Within PBEsol, KNa2P (Fm-3m) is found to have an elastic stiffness coefficient c44 of 17.30 GPa, a ν (Hill average) of 0.251, a vL (polycrystal) of 4.657 km/s, an aggregate shear-wave velocity VS of 2.687 km/s and a Debye temperature from elastic wave velocities of 312.7 K.
tetragonal La2MnZnN (P4/mmm) was studied in PET-OMat-S (machine-learned potential), where its incompressibility equals 79 GPa.
ScNbP2 (R-3m) was studied in HSE06, where its volume equals 16.9 Å3/atom.
rhombohedral Pb2SBr2 (R-3m) was studied in rVV10, where its theoretical minimum vertical band gap equals 1.338 eV.